Relaxed structures from a DFT study of the etch step (*N)SiF3 + CF4(g) → *N(CF3) + SiF4(g) (CF4 breaking the last Si-N back bond; once the site has reacted with 2 HF; the site also has a dative bond) on β-Si3N4(0001) with 6.0 NH2 and 6.0 NH per nm²

They can include metastable forms and reference structures, such as a clean host or a free molecule. Learned potentials proposed many of the starting structures, and made any amorphous part.

A slab (CF7H45N68Si45), relaxed in r2SCAN+rVV10 with the first 60 atoms held:
166
Lattice="13.1581 0 0 -6.5791 11.3953 0 0 0 25" pbc="T T F"
H 10.91 0.98 6
H 6.86 1.36 6
H 1.97 1.46 6
H 4.33 4.77 6
H 0.28 5.16 6
H 8.55 5.26 6
H -2.25 8.57 6
H 6.86 8.96 6
H 1.97 9.06 6
H 4.55 1.87 6.36
H -0.66 2.73 6.36
H 9.27 3 6.36
H -2.03 5.66 6.36
H 5.92 6.52 6.36
H 2.69 6.8 6.36
H 4.55 9.46 6.36
H -0.66 10.32 6.36
H -3.89 10.6 6.36
N 8.77 0 7.2
Si 10.49 0.21 7.2
Si 7.73 1.38 7.2
Si 1.52 2.21 7.2
N -0.2 2.39 7.2
N 4.61 2.43 7.2
N 8.75 2.78 7.2
N 2.19 3.8 7.2
Si 3.91 4.01 7.2
Si 1.15 5.18 7.2
Si 8.1 6.01 7.2
N -1.97 6.22 7.2
N 6.38 6.19 7.2
N 2.17 6.58 7.2
N 8.768 7.6 7.2
Si -2.67 7.81 7.2
Si 7.73 8.98 7.2
Si 1.52 9.8 7.2
N -0.2 9.99 7.2
N 4.61 10.02 7.2
N -4.41 10.38 7.2
N 4.39 0 8.65
N 10.98 1.02 8.65
N 1.97 1.37 8.65
N 6.78 1.41 8.65
Si 5.06 1.59 8.65
Si -1.15 2.42 8.65
Si 9.25 3.59 8.65
N -2.19 3.8 8.65
N 4.41 4.82 8.65
N 0.2 5.2 8.65
N 8.55 5.17 8.65
Si -1.52 5.39 8.65
Si 5.43 6.22 8.65
Si 2.67 7.38 8.65
N 4.39 7.6 8.65
N -2.17 8.62 8.65
N 1.97 8.97 8.65
N 6.78 9 8.65
Si 5.06 9.19 8.65
Si -1.15 10.02 8.65
Si -3.91 11.18 8.65
N 8.77 0.006 10.126
Si 10.489 0.202 10.101
Si 7.739 1.397 10.101
Si 1.499 2.211 10.096
N -0.224 2.4 10.093
N 4.631 2.422 10.09
N 8.76 2.8 10.098
Si 3.917 4 10.116
Si 1.156 5.187 10.123
Si 8.085 6.003 10.103
N -1.937 6.215 10.103
N 6.358 6.182 10.097
N 2.177 6.592 10.097
N -4.382 7.589 10.131
Si -2.66 7.796 10.105
Si 7.742 8.98 10.103
Si 1.509 9.812 10.097
N -0.214 9.983 10.094
N 4.619 10.015 10.094
N -4.384 10.367 10.092
N 2.195 3.801 10.179
N 2.005 1.331 11.453
Si 5.073 1.569 11.534
Si 2.679 7.42 11.539
N 10.981 1.005 11.553
N 6.795 1.421 11.554
Si -1.17 2.41 11.553
Si 9.249 3.609 11.56
N -2.189 3.806 11.65
N 4.397 4.806 11.588
N 0.242 5.209 11.61
N 8.534 5.182 11.559
Si -1.493 5.385 11.569
Si 5.415 6.217 11.557
N 4.394 7.612 11.641
N -2.164 8.597 11.559
N 1.963 8.987 11.55
N 6.807 9.033 11.562
Si 5.088 9.2 11.557
Si -1.148 9.993 11.558
Si -3.892 11.175 11.552
N -2.173 11.375 11.652
H 2.18 1.946 12.239
N -0.193 2.438 12.931
N 4.514 2.433 12.888
N 8.75 2.733 12.94
N -2.054 6.247 12.934
N 6.438 6.263 12.918
N 2.207 6.539 12.919
N -0.146 9.999 12.941
N 4.571 10.066 12.937
Si 10.474 0.239 13.025
Si 7.717 1.371 13.02
Si 8.125 6.039 13.011
Si -2.682 7.839 13.027
Si 7.726 8.998 13.037
Si 1.547 9.812 13.016
N -4.424 10.38 12.973
Si 3.995 4.035 13.094
Si 1.153 5.206 13.098
N 8.767 0.008 13.182
H 0.37 1.641 13.181
N -4.384 7.629 13.186
H 9.504 2.683 13.625
N 2.295 3.952 13.606
H -2.521 5.616 13.588
H 2.908 6.631 13.644
H 6.096 6.927 13.612
H 4.201 9.432 13.642
H -0.503 10.663 13.627
H 4.307 1.816 13.664
H -0.51 2.971 13.724
H -3.708 10.379 13.696
H -0.699 5.878 14.337
N 6.712 1.314 14.426
N 8.67 5.199 14.418
N -2.221 8.721 14.436
N 6.718 8.899 14.442
N 2.094 8.976 14.434
N 10.866 1.116 14.462
H 8.386 4.238 14.544
N 4.713 4.648 14.526
H 5.688 4.908 14.471
N 0.114 5.287 14.465
H 6.112 2.101 14.634
H 1.669 8.075 14.605
H -1.24 8.904 14.584
H 6.098 9.681 14.607
H 11.819 1.329 14.708
Si 2.107 3.254 15.129
H 4.217 5.302 15.11
H 10.348 0.813 15.276
H 7.188 1.009 15.263
H 8.627 5.719 15.282
H -2.676 8.425 15.287
H 7.236 8.681 15.283
H 2.047 9.549 15.267
F 3.171 2.113 15.411
H 0.548 5.472 15.358
F 0.745 2.524 15.475
F 2.27 4.304 16.316
F 3.677 6.999 16.518
F 1.558 7.067 16.964
C 2.776 7.248 17.457
F 2.899 8.507 17.854
F 2.966 6.441 18.482

A slab (CF7H45N68Si45), relaxed in r2SCAN+rVV10 with the first 60 atoms held:
166
Lattice="13.1581 0 0 -6.5791 11.3953 0 0 0 25" pbc="T T F"
H 10.91 0.98 6
H 6.86 1.36 6
H 1.97 1.46 6
H 4.33 4.77 6
H 0.28 5.16 6
H 8.55 5.26 6
H -2.25 8.57 6
H 6.86 8.96 6
H 1.97 9.06 6
H 4.55 1.87 6.36
H -0.66 2.73 6.36
H 9.27 3 6.36
H -2.03 5.66 6.36
H 5.92 6.52 6.36
H 2.69 6.8 6.36
H 4.55 9.46 6.36
H -0.66 10.32 6.36
H -3.89 10.6 6.36
N 8.77 0 7.2
Si 10.49 0.21 7.2
Si 7.73 1.38 7.2
Si 1.52 2.21 7.2
N -0.2 2.39 7.2
N 4.61 2.43 7.2
N 8.75 2.78 7.2
N 2.19 3.8 7.2
Si 3.91 4.01 7.2
Si 1.15 5.18 7.2
Si 8.1 6.01 7.2
N -1.97 6.22 7.2
N 6.38 6.19 7.2
N 2.17 6.58 7.2
N 8.768 7.6 7.2
Si -2.67 7.81 7.2
Si 7.73 8.98 7.2
Si 1.52 9.8 7.2
N -0.2 9.99 7.2
N 4.61 10.02 7.2
N -4.41 10.38 7.2
N 4.39 0 8.65
N 10.98 1.02 8.65
N 1.97 1.37 8.65
N 6.78 1.41 8.65
Si 5.06 1.59 8.65
Si -1.15 2.42 8.65
Si 9.25 3.59 8.65
N -2.19 3.8 8.65
N 4.41 4.82 8.65
N 0.2 5.2 8.65
N 8.55 5.17 8.65
Si -1.52 5.39 8.65
Si 5.43 6.22 8.65
Si 2.67 7.38 8.65
N 4.39 7.6 8.65
N -2.17 8.62 8.65
N 1.97 8.97 8.65
N 6.78 9 8.65
Si 5.06 9.19 8.65
Si -1.15 10.02 8.65
Si -3.91 11.18 8.65
N 8.768 0.003 10.127
Si 10.487 0.2 10.1
Si 7.738 1.396 10.102
Si 1.5 2.212 10.095
N -0.223 2.402 10.091
N 4.631 2.422 10.091
N 8.759 2.799 10.098
Si 3.918 4 10.117
Si 1.157 5.188 10.122
Si 8.086 6.004 10.102
N -1.939 6.215 10.103
N 6.359 6.181 10.096
N 2.179 6.591 10.098
N -4.382 7.59 10.13
Si -2.659 7.797 10.105
Si 7.743 8.982 10.102
Si 1.507 9.808 10.099
N -0.215 9.985 10.094
N 4.62 10.014 10.094
N -4.382 10.368 10.093
N 2.196 3.803 10.18
N 2.002 1.333 11.453
Si 5.074 1.576 11.54
Si -1.176 2.408 11.545
Si 2.681 7.414 11.545
N 10.977 1.003 11.551
N 6.795 1.426 11.555
Si 9.247 3.609 11.559
N -2.191 3.805 11.648
N 4.401 4.804 11.591
N 0.239 5.21 11.609
N 8.537 5.183 11.558
Si -1.495 5.385 11.568
Si 5.418 6.219 11.556
N 4.396 7.611 11.637
N -2.16 8.598 11.559
N 1.959 8.979 11.553
N 6.809 9.036 11.562
Si 5.09 9.198 11.556
Si -1.148 9.996 11.559
Si -3.891 11.178 11.552
N -2.173 11.38 11.654
H 2.16 1.949 12.243
N -0.197 2.435 12.924
N 4.515 2.439 12.901
N 8.751 2.733 12.941
N -2.05 6.243 12.939
N 6.444 6.266 12.913
N 2.227 6.52 12.925
N -0.146 10.004 12.94
N 4.572 10.063 12.936
Si 10.473 0.234 13.023
Si 7.719 1.37 13.019
Si 8.129 6.042 13.008
Si -2.675 7.839 13.028
Si 7.731 9.001 13.036
Si 1.547 9.81 13.017
N -4.42 10.384 12.972
Si 3.984 4.045 13.093
Si 1.156 5.2 13.09
N 8.767 0.007 13.179
H 0.332 1.612 13.169
N -4.378 7.631 13.184
H 4.258 1.807 13.648
H 9.504 2.687 13.627
N 2.276 3.918 13.581
H -2.533 5.615 13.584
H 2.987 6.511 13.602
H 6.097 6.932 13.603
H 4.186 9.43 13.635
H -0.501 10.668 13.627
H -0.58 2.905 13.728
H -3.701 10.379 13.693
H -0.708 5.807 14.346
N 6.713 1.31 14.424
N 8.674 5.201 14.416
N -2.215 8.723 14.436
N 6.726 8.9 14.435
N 2.111 8.978 14.421
N 10.868 1.104 14.467
H 8.378 4.245 14.544
N 4.62 4.882 14.453
H 5.607 5.088 14.488
N 0.14 5.268 14.482
H 6.096 2.088 14.608
H 1.787 8.031 14.556
H -1.232 8.898 14.585
H 6.084 9.661 14.601
H 11.826 1.268 14.735
Si 2.018 3.212 15.086
H 10.334 0.794 15.268
H 7.193 1.031 15.268
H 0.601 5.572 15.331
H 8.637 5.725 15.278
H -2.67 8.424 15.287
H 7.224 8.661 15.282
H 2.04 9.51 15.277
F 3.148 2.128 15.375
F 0.699 2.418 15.439
H 4.229 4.726 15.369
F 4.566 7.682 16.164
F 2.19 4.233 16.297
F 2.577 7.023 16.712
C 3.818 7.205 17.14
F 4.314 6.049 17.558
F 3.805 8.067 18.149

A slab (CF7H45N68Si45), relaxed in r2SCAN+rVV10 with the first 60 atoms held:
166
Lattice="13.1581 0 0 -6.5791 11.3953 0 0 0 25" pbc="T T F"
H 10.91 0.98 6
H 6.86 1.36 6
H 1.97 1.46 6
H 4.33 4.77 6
H 0.28 5.16 6
H 8.55 5.26 6
H -2.25 8.57 6
H 6.86 8.96 6
H 1.97 9.06 6
H 4.55 1.87 6.36
H -0.66 2.73 6.36
H 9.27 3 6.36
H -2.03 5.66 6.36
H 5.92 6.52 6.36
H 2.69 6.8 6.36
H 4.55 9.46 6.36
H -0.66 10.32 6.36
H -3.89 10.6 6.36
N 8.77 0 7.2
Si 10.49 0.21 7.2
Si 7.73 1.38 7.2
Si 1.52 2.21 7.2
N -0.2 2.39 7.2
N 4.61 2.43 7.2
N 8.75 2.78 7.2
N 2.19 3.8 7.2
Si 3.91 4.01 7.2
Si 1.15 5.18 7.2
Si 8.1 6.01 7.2
N -1.97 6.22 7.2
N 6.38 6.19 7.2
N 2.17 6.58 7.2
N 8.768 7.6 7.2
Si -2.67 7.81 7.2
Si 7.73 8.98 7.2
Si 1.52 9.8 7.2
N -0.2 9.99 7.2
N 4.61 10.02 7.2
N -4.41 10.38 7.2
N 4.39 0 8.65
N 10.98 1.02 8.65
N 1.97 1.37 8.65
N 6.78 1.41 8.65
Si 5.06 1.59 8.65
Si -1.15 2.42 8.65
Si 9.25 3.59 8.65
N -2.19 3.8 8.65
N 4.41 4.82 8.65
N 0.2 5.2 8.65
N 8.55 5.17 8.65
Si -1.52 5.39 8.65
Si 5.43 6.22 8.65
Si 2.67 7.38 8.65
N 4.39 7.6 8.65
N -2.17 8.62 8.65
N 1.97 8.97 8.65
N 6.78 9 8.65
Si 5.06 9.19 8.65
Si -1.15 10.02 8.65
Si -3.91 11.18 8.65
N 8.766 0.005 10.132
Si 10.486 0.202 10.101
Si 7.734 1.398 10.104
Si 1.503 2.213 10.093
N -0.222 2.403 10.096
N 4.629 2.423 10.093
N 8.763 2.796 10.099
Si 3.916 4.001 10.115
Si 1.156 5.189 10.123
Si 8.087 6 10.104
N -1.939 6.214 10.102
N 6.36 6.178 10.094
N 2.178 6.592 10.095
N 8.776 7.587 10.131
Si -2.66 7.796 10.105
Si 7.743 8.978 10.101
Si 1.506 9.809 10.101
N -0.217 9.988 10.096
N 4.617 10.017 10.092
N -4.381 10.364 10.089
N 2.195 3.802 10.175
N 1.996 1.326 11.445
Si 5.063 1.584 11.548
Si 2.682 7.413 11.541
Si -3.896 11.172 11.549
N 10.978 1.001 11.558
N 6.788 1.432 11.559
Si -1.165 2.403 11.554
Si 9.255 3.604 11.56
N 4.398 4.807 11.585
N 0.241 5.209 11.608
N 8.541 5.176 11.557
Si -1.491 5.385 11.568
Si 5.419 6.219 11.552
N 4.397 7.61 11.63
N -2.169 8.606 11.555
N 1.958 8.979 11.553
N 6.804 9.025 11.555
Si 5.088 9.196 11.55
Si -1.153 10 11.56
N -2.18 3.799 11.661
N -2.178 11.386 11.664
H 2.113 1.925 12.252
N 4.497 2.454 12.913
N 8.756 2.724 12.939
N -2.062 6.26 12.915
N 6.449 6.265 12.904
N 2.233 6.519 12.914
N -0.151 9.998 12.943
N 4.573 10.059 12.935
Si 10.464 0.223 13.022
Si 7.717 1.367 13.018
N -0.184 2.373 12.962
Si 8.133 6.032 13.009
Si -2.688 7.847 13.023
Si 7.72 8.986 13.031
Si 1.542 9.799 13.022
N -4.435 10.361 12.951
Si 3.966 4.071 13.092
Si 1.137 5.227 13.106
N 8.76 0.001 13.181
H 0.207 1.461 13.172
N -4.386 7.624 13.189
H 4.242 1.8 13.643
H 9.499 2.699 13.635
N 2.251 3.94 13.587
H -2.466 5.628 13.605
H 2.974 6.529 13.611
H 6.099 6.924 13.598
H 4.19 9.421 13.631
H -0.51 10.65 13.637
H -3.768 10.43 13.714
H -0.691 2.747 13.753
N 6.71 1.324 14.425
N 4.609 4.917 14.435
N 8.663 5.19 14.421
N 0.082 5.377 14.436
H -0.656 6.06 14.37
N -2.219 8.711 14.44
N 6.717 8.892 14.437
N 2.108 8.966 14.426
N 10.86 1.074 14.484
H 5.597 5.12 14.451
F 2.255 1.38 14.577
H 6.115 2.121 14.597
H 8.353 4.239 14.552
H 1.779 8.023 14.577
H -1.236 8.88 14.595
H 6.078 9.656 14.602
H 11.81 1.137 14.815
Si 1.943 2.906 14.87
H 10.257 0.81 15.251
H 7.189 1.053 15.272
H 4.24 4.689 15.343
H 8.618 5.72 15.28
H -2.685 8.419 15.287
H 7.226 8.662 15.28
H 2.074 9.505 15.28
H 0.388 5.218 15.38
F 0.536 2.889 15.593
F 2.917 3.226 16.097
F 2.637 6.33 16.431
F 1.178 5.271 17.627
C 2.222 6.087 17.665
F 1.865 7.227 18.238
F 3.197 5.529 18.359

A slab (F3H45N68Si45), relaxed in r2SCAN+rVV10 with the first 60 atoms held:
161
Lattice="13.1581 0 0 -6.5791 11.3953 0 0 0 25" pbc="T T F"
H 10.91 0.98 6
H 6.86 1.36 6
H 1.97 1.46 6
H 4.33 4.77 6
H 0.28 5.16 6
H 8.55 5.26 6
H -2.25 8.57 6
H 6.86 8.96 6
H 1.97 9.06 6
H 4.55 1.87 6.36
H -0.66 2.73 6.36
H 9.27 3 6.36
H -2.03 5.66 6.36
H 5.92 6.52 6.36
H 2.69 6.8 6.36
H 4.55 9.46 6.36
H -0.66 10.32 6.36
H -3.89 10.6 6.36
N 8.77 0 7.2
Si 10.49 0.21 7.2
Si 7.73 1.38 7.2
Si 1.52 2.21 7.2
N -0.2 2.39 7.2
N 4.61 2.43 7.2
N 8.75 2.78 7.2
N 2.19 3.8 7.2
Si 3.91 4.01 7.2
Si 1.15 5.18 7.2
Si 8.1 6.01 7.2
N -1.97 6.22 7.2
N 6.38 6.19 7.2
N 2.17 6.58 7.2
N 8.768 7.6 7.2
Si -2.67 7.81 7.2
Si 7.73 8.98 7.2
Si 1.52 9.8 7.2
N -0.2 9.99 7.2
N 4.61 10.02 7.2
N -4.41 10.38 7.2
N 4.39 0 8.65
N 10.98 1.02 8.65
N 1.97 1.37 8.65
N 6.78 1.41 8.65
Si 5.06 1.59 8.65
Si -1.15 2.42 8.65
Si 9.25 3.59 8.65
N -2.19 3.8 8.65
N 4.41 4.82 8.65
N 0.2 5.2 8.65
N 8.55 5.17 8.65
Si -1.52 5.39 8.65
Si 5.43 6.22 8.65
Si 2.67 7.38 8.65
N 4.39 7.6 8.65
N -2.17 8.62 8.65
N 1.97 8.97 8.65
N 6.78 9 8.65
Si 5.06 9.19 8.65
Si -1.15 10.02 8.65
Si -3.91 11.18 8.65
N 8.769 0.005 10.124
Si 10.488 0.198 10.101
Si 7.737 1.395 10.103
Si 1.509 2.213 10.095
N -0.217 2.399 10.094
N 4.635 2.417 10.097
N 8.76 2.798 10.098
Si 3.928 3.998 10.12
Si 1.165 5.185 10.093
Si 8.085 6.006 10.102
N -1.95 6.214 10.1
N 6.357 6.182 10.098
N 2.176 6.595 10.102
N -4.383 7.593 10.128
Si -2.662 7.799 10.105
Si 7.739 8.981 10.104
Si 1.508 9.811 10.099
N -0.214 9.986 10.094
N 4.619 10.01 10.098
N -4.39 10.373 10.095
N 2.203 3.804 10.165
N 2.016 1.347 11.462
Si -1.17 2.406 11.544
N 0.224 5.19 11.549
N 10.974 1.005 11.554
N 6.797 1.423 11.558
Si 5.075 1.57 11.553
Si 9.247 3.607 11.558
N 4.406 4.796 11.593
N 8.551 5.185 11.554
Si -1.502 5.387 11.562
Si 5.417 6.208 11.565
Si 2.661 7.419 11.559
N -2.156 8.594 11.558
N 1.962 8.991 11.555
N 6.805 9.018 11.562
Si 5.086 9.185 11.561
Si -1.146 9.993 11.561
Si -3.893 11.179 11.554
N -2.191 3.802 11.661
N 4.381 7.597 11.659
N -2.173 11.374 11.656
H 2.245 1.976 12.228
N -0.197 2.434 12.944
N 4.529 2.42 12.926
N 8.746 2.734 12.941
N 6.458 6.257 12.911
N -0.143 9.998 12.944
N 4.583 10.06 12.94
Si 10.476 0.224 13.022
Si 7.717 1.369 13.024
H 0.446 1.659 13.045
Si 1.178 5.148 12.971
Si 8.143 6.036 13.008
N -1.979 6.255 12.956
N 2.123 6.568 12.955
Si -2.651 7.835 13.035
Si 7.737 8.982 13.033
Si 1.55 9.813 13.026
N -4.43 10.375 12.965
Si 3.981 4.025 13.1
N 8.772 0.012 13.177
N -4.357 7.621 13.179
N 2.281 3.925 13.466
H 9.481 2.731 13.643
H -2.431 5.642 13.635
H 2.901 6.496 13.612
H 6.1 6.899 13.617
H 4.194 9.43 13.64
H -0.502 10.655 13.634
H 4.187 1.807 13.659
H -3.726 10.394 13.7
H -0.78 2.488 13.767
N 6.723 1.297 14.431
H -0.654 4.549 14.423
N 4.59 4.905 14.443
N 8.693 5.196 14.421
N -2.219 8.732 14.442
N 6.738 8.873 14.439
N 2.137 9.009 14.436
N 10.906 1.071 14.48
N 0.281 4.927 14.506
H 5.58 5.085 14.496
H 6.063 2.039 14.611
H 8.342 4.26 14.566
H 1.847 8.062 14.623
H -1.241 8.909 14.618
H 6.098 9.636 14.605
H 11.847 1.003 14.844
Si 1.728 3.566 15.072
H 0.216 5.757 15.086
H 10.255 0.889 15.233
H 7.188 1.008 15.279
H 4.195 4.699 15.349
H 8.636 5.74 15.271
H -2.706 8.464 15.285
H 7.245 8.646 15.283
H 2.155 9.567 15.277
F 2.897 2.468 15.423
F 0.535 2.611 15.581
F 2.138 4.608 16.234

A slab (CF3H45N68Si44), relaxed in r2SCAN+rVV10 with the first 60 atoms held:
161
Lattice="13.1581 0 0 -6.5791 11.3953 0 0 0 25" pbc="T T F"
H 10.91 0.98 6
H 6.86 1.36 6
H 1.97 1.46 6
H 4.33 4.77 6
H 0.28 5.16 6
H 8.55 5.26 6
H -2.25 8.57 6
H 6.86 8.96 6
H 1.97 9.06 6
H 4.55 1.87 6.36
H -0.66 2.73 6.36
H 9.27 3 6.36
H -2.03 5.66 6.36
H 5.92 6.52 6.36
H 2.69 6.8 6.36
H 4.55 9.46 6.36
H -0.66 10.32 6.36
H -3.89 10.6 6.36
N 8.77 0 7.2
Si 10.49 0.21 7.2
Si 7.73 1.38 7.2
Si 1.52 2.21 7.2
N -0.2 2.39 7.2
N 4.61 2.43 7.2
N 8.75 2.78 7.2
N 2.19 3.8 7.2
Si 3.91 4.01 7.2
Si 1.15 5.18 7.2
Si 8.1 6.01 7.2
N -1.97 6.22 7.2
N 6.38 6.19 7.2
N 2.17 6.58 7.2
N 8.768 7.6 7.2
Si -2.67 7.81 7.2
Si 7.73 8.98 7.2
Si 1.52 9.8 7.2
N -0.2 9.99 7.2
N 4.61 10.02 7.2
N -4.41 10.38 7.2
N 4.39 0 8.65
N 10.98 1.02 8.65
N 1.97 1.37 8.65
N 6.78 1.41 8.65
Si 5.06 1.59 8.65
Si -1.15 2.42 8.65
Si 9.25 3.59 8.65
N -2.19 3.8 8.65
N 4.41 4.82 8.65
N 0.2 5.2 8.65
N 8.55 5.17 8.65
Si -1.52 5.39 8.65
Si 5.43 6.22 8.65
Si 2.67 7.38 8.65
N 4.39 7.6 8.65
N -2.17 8.62 8.65
N 1.97 8.97 8.65
N 6.78 9 8.65
Si 5.06 9.19 8.65
Si -1.15 10.02 8.65
Si -3.91 11.18 8.65
N 8.763 0.01 10.128
Si 10.483 0.204 10.102
Si 7.734 1.403 10.105
Si 1.503 2.21 10.09
N -0.221 2.404 10.088
N 4.632 2.426 10.088
N 8.762 2.8 10.1
Si 3.918 4.001 10.118
Si 1.157 5.187 10.132
Si 8.086 5.997 10.105
N -1.929 6.214 10.107
N 6.358 6.173 10.096
N 2.176 6.592 10.098
N 8.775 7.585 10.132
Si -2.66 7.793 10.105
Si 7.742 8.977 10.102
Si 1.507 9.815 10.098
N -0.215 9.985 10.094
N 4.617 10.02 10.092
N -4.38 10.36 10.088
N 2.195 3.801 10.186
N 2.04 1.33 11.431
Si 5.063 1.579 11.539
Si 2.693 7.433 11.529
N 1.961 8.988 11.549
Si -3.881 11.165 11.543
N 10.966 1.003 11.557
N 6.784 1.434 11.558
Si -1.17 2.389 11.551
Si 9.257 3.603 11.566
N 4.387 4.811 11.596
N 0.253 5.199 11.641
N 8.545 5.178 11.559
Si -1.49 5.381 11.577
Si 5.417 6.223 11.556
N 4.404 7.621 11.625
N -2.171 8.605 11.554
N 6.807 9.044 11.56
Si 5.088 9.212 11.557
Si -1.146 9.993 11.559
N -2.173 3.797 11.659
N -2.167 11.377 11.658
H 2.269 1.928 12.215
H 0.281 1.301 12.923
N -0.209 2.192 12.943
N 4.447 2.444 12.882
N 8.749 2.728 12.943
N -2.065 6.259 12.922
N 6.452 6.276 12.902
N 2.246 6.56 12.912
N -0.151 9.982 12.943
N 4.561 10.071 12.938
Si 10.453 0.242 13.036
Si 7.711 1.368 13.021
Si 8.136 6.043 13.007
Si -2.688 7.85 13.023
Si 7.722 9.004 13.037
Si 1.542 9.797 13.027
N -4.428 10.387 12.966
H 0.504 2.886 13.099
Si 3.971 4.064 13.106
Si 1.13 5.323 13.157
N -4.387 7.638 13.185
N 2.17 11.393 13.184
H 4.214 1.815 13.637
H 9.509 2.648 13.622
H -2.483 5.632 13.61
H 2.946 6.634 13.644
H 6.102 6.936 13.596
H 4.197 9.428 13.64
H -0.511 10.637 13.635
N 2.225 3.98 13.67
H -3.722 10.399 13.698
H -0.634 6.195 14.334
N 10.847 1.161 14.434
N 6.685 1.324 14.413
N 4.661 4.865 14.439
H 5.642 5.09 14.427
N 8.671 5.203 14.418
N -2.224 8.718 14.439
N 6.716 8.912 14.439
N 2.096 8.971 14.441
H 11.757 1.601 14.493
H 8.397 4.237 14.526
N 0.179 5.625 14.535
H 6.095 2.126 14.588
H -1.242 8.883 14.601
H 6.096 9.692 14.606
H 1.705 8.064 14.656
C 2.102 3.472 14.955
F 2.948 2.427 15.201
H -0.074 4.883 15.167
H 10.482 0.84 15.317
H 7.16 1.051 15.263
F 0.875 3.005 15.28
H 8.597 5.716 15.284
H -2.69 8.417 15.284
H 7.223 8.676 15.281
H 2.108 9.552 15.268
H 4.26 4.814 15.358
F 2.381 4.367 15.97

A slab (CF3H45N68Si44), relaxed in r2SCAN+rVV10 with the first 60 atoms held:
161
Lattice="13.1581 0 0 -6.5791 11.3953 0 0 0 25" pbc="T T F"
H 10.91 0.98 6
H 6.86 1.36 6
H 1.97 1.46 6
H 4.33 4.77 6
H 0.28 5.16 6
H 8.55 5.26 6
H -2.25 8.57 6
H 6.86 8.96 6
H 1.97 9.06 6
H 4.55 1.87 6.36
H -0.66 2.73 6.36
H 9.27 3 6.36
H -2.03 5.66 6.36
H 5.92 6.52 6.36
H 2.69 6.8 6.36
H 4.55 9.46 6.36
H -0.66 10.32 6.36
H -3.89 10.6 6.36
N 8.77 0 7.2
Si 10.49 0.21 7.2
Si 7.73 1.38 7.2
Si 1.52 2.21 7.2
N -0.2 2.39 7.2
N 4.61 2.43 7.2
N 8.75 2.78 7.2
N 2.19 3.8 7.2
Si 3.91 4.01 7.2
Si 1.15 5.18 7.2
Si 8.1 6.01 7.2
N -1.97 6.22 7.2
N 6.38 6.19 7.2
N 2.17 6.58 7.2
N 8.768 7.6 7.2
Si -2.67 7.81 7.2
Si 7.73 8.98 7.2
Si 1.52 9.8 7.2
N -0.2 9.99 7.2
N 4.61 10.02 7.2
N -4.41 10.38 7.2
N 4.39 0 8.65
N 10.98 1.02 8.65
N 1.97 1.37 8.65
N 6.78 1.41 8.65
Si 5.06 1.59 8.65
Si -1.15 2.42 8.65
Si 9.25 3.59 8.65
N -2.19 3.8 8.65
N 4.41 4.82 8.65
N 0.2 5.2 8.65
N 8.55 5.17 8.65
Si -1.52 5.39 8.65
Si 5.43 6.22 8.65
Si 2.67 7.38 8.65
N 4.39 7.6 8.65
N -2.17 8.62 8.65
N 1.97 8.97 8.65
N 6.78 9 8.65
Si 5.06 9.19 8.65
Si -1.15 10.02 8.65
Si -3.91 11.18 8.65
N 8.768 0.003 10.13
Si 10.488 0.202 10.101
Si 7.738 1.396 10.101
Si 1.499 2.211 10.097
N -0.223 2.399 10.093
N 4.632 2.424 10.089
N 8.759 2.798 10.098
Si 3.919 4 10.119
Si 1.157 5.189 10.125
Si 8.086 6.003 10.103
N -1.937 6.217 10.101
N 6.358 6.18 10.094
N 2.181 6.589 10.096
N -4.383 7.59 10.132
Si -2.66 7.797 10.104
Si 7.741 8.982 10.103
Si 1.508 9.808 10.101
N -0.214 9.986 10.094
N 4.618 10.015 10.093
N -4.384 10.369 10.092
N 2.196 3.802 10.188
N 2.008 1.334 11.455
Si 5.074 1.576 11.535
Si 2.681 7.411 11.543
N 10.979 1.004 11.552
N 6.794 1.425 11.555
Si -1.172 2.409 11.554
Si 9.249 3.607 11.56
N -2.19 3.805 11.647
N 4.402 4.805 11.595
N 0.242 5.212 11.613
N 8.537 5.181 11.557
Si -1.496 5.384 11.566
Si 5.419 6.224 11.553
N 4.395 7.613 11.635
N -2.166 8.606 11.555
N 1.954 8.974 11.554
N 6.806 9.04 11.561
Si 5.086 9.202 11.556
Si -1.148 9.997 11.559
Si -3.89 11.175 11.551
N -2.172 11.381 11.656
H 2.232 1.954 12.226
N -0.227 2.428 12.944
N 4.497 2.44 12.889
N 8.751 2.729 12.94
N -2.064 6.257 12.918
N 6.453 6.283 12.9
N 2.235 6.503 12.917
N -0.148 9.998 12.942
N 4.566 10.064 12.936
Si 10.47 0.238 13.024
Si 7.72 1.366 13.018
Si 8.135 6.046 13.006
Si -2.684 7.848 13.022
Si 7.724 9.004 13.037
Si 1.546 9.802 13.022
N -4.419 10.381 12.971
Si 4.013 4.056 13.107
Si 1.132 5.22 13.113
N 8.764 0 13.181
H 0.471 1.741 13.16
N -4.383 7.638 13.187
H 4.248 1.805 13.634
H 9.508 2.672 13.623
H -2.498 5.626 13.593
H 2.98 6.515 13.609
H 6.103 6.946 13.592
H 4.182 9.427 13.632
H -0.503 10.66 13.63
H -0.421 3.086 13.68
N 2.286 3.942 13.659
H -3.699 10.371 13.691
H -0.69 5.981 14.339
N 6.705 1.316 14.42
N 4.676 4.893 14.441
H 5.656 5.122 14.442
N 8.667 5.203 14.415
N 0.059 5.311 14.437
N -2.217 8.721 14.435
N 6.716 8.907 14.438
N 2.11 8.964 14.424
N 10.855 1.121 14.456
H 8.386 4.241 14.532
H 11.805 1.402 14.637
H 6.112 2.115 14.599
H 1.774 8.025 14.582
H -1.235 8.895 14.587
H 6.084 9.678 14.596
C 2.165 3.418 14.924
F 3.132 2.503 15.238
F 1.008 2.794 15.231
H 10.401 0.78 15.292
H 7.19 1.045 15.265
H 8.616 5.721 15.281
H -2.676 8.42 15.284
H 7.225 8.685 15.283
H 2.085 9.507 15.276
H 4.291 4.765 15.362
H 0.433 5.278 15.371
F 2.289 4.364 15.954
